{"formula": "beta-Ga2O3", "sg": "C2/m", "case": "Cl on O's site next to S on O's site, charge +1, on the O site with 3 Ga at 1.84 to 1.94 Å", "xc": "r²SCAN", "remark": "such values missed their lab check, which had only other elements", "defect-induced change in the 2p binding energy of one gallium atom 1.8 Å from the center of the defect (initial-state model, relative to the perfect crystal) [eV]": 0.99, "Ga 2p binding energy shift from the defect-free crystal in the initial-state approximation, for one atom 2.6 Å from the defect centre (lower value of 2 site types at this distance) [eV]": 0.37, "initial-state Ga 2p core-level shift (CLS, binding-energy scale) from pristine bulk for one atom in the shell 2.6 Å from the defect center, higher in value of the shell's 2 site classes [eV]": 0.69, "defect-induced change in the 2p binding energy of one gallium atom 2.8 Å from the center of the defect (initial-state model, relative to the perfect crystal) [eV]": 1.12, "Ga 2p binding energy shift from the defect-free crystal in the initial-state approximation, for one atom 3.6 Å from the defect centre (lower value of 2 site types at this distance) [eV]": 0.51, "initial-state Ga 2p core-level shift (CLS, binding-energy scale) from pristine bulk for one atom in the shell 3.6 Å from the defect center, higher in value of the shell's 2 site classes [eV]": 0.79}